Calculated properties

MgMn₂H (magnesium manganese hydride) in I4̄m2 by DFT-r2SCAN → enthalpy of formation 0.02 eV/atom
Sr₁₀V₆O₂₅ (strontium vanadium oxide) in P6̄ by DFT-r2SCAN → enthalpy of formation -3.10 eV/atom